formula	space group	functional	formation enthalpy [eV/atom]
PbZr2O6	Pc	DFT (r2SCAN)	-2.78